{"compound": "FrCuPuS₃", "space_group": "Cmcm, orthorhombic", "method": "r²SCAN+rVV10", "average partial charge on francium by Bader partitioning [e]": 0.83, "average partial charge on copper by Bader partitioning [e]": 0.49, "average partial charge on plutonium by Bader partitioning [e]": 1.90, "average partial charge on sulfur by Bader partitioning [e]": -1.07}
{"compound": "RbSrAcCl₆", "space_group": "P3̄1c, trigonal", "method": "r²SCAN+rVV10", "average partial charge on rubidium by Bader partitioning [e]": 0.88, "average partial charge on strontium by Bader partitioning [e]": 1.63, "average partial charge on actinium by Bader partitioning [e]": 2.27, "average partial charge on chlorine by Bader partitioning [e]": -0.80}
{"compound": "half-Heusler TiPdSn", "space_group": "F4̄3m, cubic", "method": "r²SCAN", "average partial charge on titanium by Bader partitioning [e]": 1.47, "average partial charge on palladium by Bader partitioning [e]": -1.46, "average partial charge on tin by Bader partitioning [e]": 0.00}
{"compound": "TlCrHfSe4", "space_group": "P2/m", "method": "r²SCAN+rVV10", "average partial charge on thallium by Bader partitioning [e]": 0.62, "average partial charge on chromium by Bader partitioning [e]": 1.26, "average partial charge on hafnium by Bader partitioning [e]": 2.11, "average partial charge on selenium by Bader partitioning [e]": -1.00}
{"compound": "ordered Sr₂Sb₀.₅As₀.₅", "space_group": "P4/mmm, tetragonal", "method": "r²SCAN+rVV10", "average partial charge on strontium by Bader partitioning [e]": 1.26, "average partial charge on antimony by Bader partitioning [e]": -2.54, "average partial charge on arsenic by Bader partitioning [e]": -2.48}
{"compound": "Fe3Ti(PO4)6", "space_group": "R3", "method": "r²SCAN+U", "average partial charge on iron by Bader partitioning [e]": 2.09, "average partial charge on titanium by Bader partitioning [e]": 2.53, "average partial charge on phosphorus by Bader partitioning [e]": 3.91, "average partial charge on oxygen by Bader partitioning [e]": -1.34}
{"compound": "TiRhPtCu", "space_group": "Pmmm, orthorhombic", "method": "r²SCAN", "average partial charge on titanium by Bader partitioning [e]": 1.59, "average partial charge on rhodium by Bader partitioning [e]": -0.63, "average partial charge on platinum by Bader partitioning [e]": -1.04, "average partial charge on copper by Bader partitioning [e]": 0.08}
{"compound": "InPoI", "space_group": "P21/c", "method": "r²SCAN+rVV10", "average partial charge on indium by Bader partitioning [e]": 0.77, "average partial charge on polonium by Bader partitioning [e]": -0.26, "average partial charge on iodine by Bader partitioning [e]": -0.51}
{"compound": "TiCuP", "space_group": "Pnma, orthorhombic", "method": "r²SCAN", "average partial charge on titanium by Bader partitioning [e]": 1.35, "average partial charge on copper by Bader partitioning [e]": 0.01, "average partial charge on phosphorus by Bader partitioning [e]": -1.35}
{"compound": "CeMgNi₄", "space_group": "F4̄3m, cubic", "method": "r²SCAN", "average partial charge on cerium by Bader partitioning [e]": 1.15, "average partial charge on magnesium by Bader partitioning [e]": 1.52, "average partial charge on nickel by Bader partitioning [e]": -0.67}
{"compound": "TiNb12Al3", "space_group": "Pmmm", "method": "r²SCAN", "average partial charge on titanium by Bader partitioning [e]": 0.86, "average partial charge on niobium by Bader partitioning [e]": 0.00, "average partial charge on aluminum by Bader partitioning [e]": -0.29}
{"compound": "YAg₃Se₃", "space_group": "P3̄1m, trigonal", "method": "r²SCAN", "average partial charge on silver by Bader partitioning [e]": 0.29, "average partial charge on yttrium by Bader partitioning [e]": 1.96, "average partial charge on selenium by Bader partitioning [e]": -0.95}